Computed values

Task: estimate the r²SCAN+D3(BJ)+SOC result for a Hf$_\text{Sc}^{×}$ center (next to 12 Al and 4 Sc) in Sc$_{3}$HfAl$_{8}$ in Cm (36-atom cell).
Answer: density of states N(E) averaged over approximately E$_{F}$ ± 0.4 eV 0.416 states/eV per atom

Task: estimate the DFT (r2SCAN) result for Ti3Pt4Si4 in C2/m.
Answer: density of states N(E) averaged over approximately E$_{F}$ ± 0.4 eV 0.472 states/eV per atom